DFT results

HSE06 hybrid DFT predicts that Sr3SeTe2 (#71) has a calculated electronic band gap of 2.53 eV.
r2SCAN meta-GGA gives Cu_{Sn} in rocksalt tin selenide (substituted fraction x = 1/16) (remark: doubtful: the cells may differ in a second way, such as a distortion that only some of them made, so their differences needn't come from the stated change) an a of 6.019 Å, an average distance from the dopant site to its 6 nearest neighbors of 2.920 Å and a relative change in volume per atom of 0.892 %.
HSE06 hybrid DFT predicts that neutral V_{Si} (site 2 of 4) in Co3Ni3Si4 (#25) (30-site supercell) has an average DOS within approximately ±0.4 eV of the Fermi level of 0.255 states/eV per atom, a near-EF spin polarization of -2.87 %, a net spin magnetization integrated over the cell of 15.33 μ_B and a maximum atom-resolved spin moment of 1.865 μ_B.
r2SCAN meta-GGA gives the (100) facet of nickel bismuthide (NiBi) (#63) (7.4 Å thick) an average nearest-neighbour interatomic distance of 2.589 Å, a slab thickness between the outermost nuclei of 5.605 Å and a shortest nearest-neighbor distance of 2.527 Å.
HISS gives the (100) facet of SrLa5Au6 (#65) (7.9 Å thick) an average DOS within approximately ±0.2 eV of the Fermi level of 0.623 states/eV per atom.
HSE06 hybrid DFT predicts that neutral V_{Zn} (site 2 of 2) in Hg2Zn2SeTe3 (#156) (32-atom supercell, elemental reference states) (remark: doubtful: it includes the strain energy of another functional's geometry) has a formation enthalpy of 3.02 eV.
HSE06 hybrid DFT predicts that the (11-20) facet of MgHgTe2 (#156) (6.9 Å thick) has a specific surface energy of 0.22 J m-2.
r2SCAN meta-GGA gives Ga3PSb2 (R3) an a of 7.203 Å and a lattice constant c of 20.62 Å.